{"formula": "orthorhombic calcium plumbate", "sg": "No. 55", "case": "(111) surface", "xc": "r²SCAN", "ionization potential (IP) [eV]": 5.3}
{"formula": "tetragonal ZnGa2SnN4", "sg": "No. 121", "xc": "r²SCAN", "average volume per atom [Å³/atom]": 12}